Q: What does r2SCAN+rVV10 give for the rearranged, fluorinated (110) surface of rutile TiO₂ with terminal and bridging fluorine, after adsorbing 1.7 molecules of HF per square nanometer (1.15 nm² cell) (remark: a rebuilt layer, which a real surface needn't reach; sensitive to the slab's thickness)?
A: The mean Bader charge (added H bonded to 1 O) is 0.65 e and the mean H-O bond length (added H bonded to 1 O) is 0.974 Å.

Q: What does r2SCAN+rVV10 give for H-terminated Si(111) (one H per top Si atom) with 5.2 HCl per nm² adsorbed (1.15 nm² cell) (remark: a rebuilt layer, which a real surface needn't reach)?
A: The mean Bader charge (added H bonded to 1 Si) is -0.66 e and the mean H-Si bond length (added H bonded to 1 Si) is 1.484 Å.